First-principles data

compound & symmetry & method & R(450 nm) [%] & R(550 nm) [%] & R(633 nm) [%] & R(650 nm) [%] \\
\hline
BaPd2SnSb & P4/nmm, no. 129 & DFT (r2SCAN) & 24 & 58 & 64 & 63 \\